According to r²SCAN, a manganese-for-silicon substitution in 3C-silicon carbide (uncharged, 3 unpaired e⁻) (remark: rough, as its electronic state depends on the k-points) has a Mn–C distance to the 3 nearest C neighbors of 1.95 Å and a separation between manganese and its 4th closest neighboring carbon atom of 1.98 Å.